Computed values

Compound	System	Theory	Remark	Zr 3d5/2 binding energy shift relative to the substrate peak [eV]
pristine monoclinic ZrO2(-111)	surface Zr atom (bonded to 6 O, and to Cl of the adsorbate; 1.4 Å below the adsorbate-free surface's top heavy atom; one of 4 alike) beside intact adsorbed HfCl4, surface concentration Γ = 0.75 nm⁻²	PBEsol ΔSCF on r2SCAN+rVV10 geometries	its lab check passed, but had no case like this; partly dissociated, with a bond stretched by over 18%; less sure for a transition metal in a compound	-0.02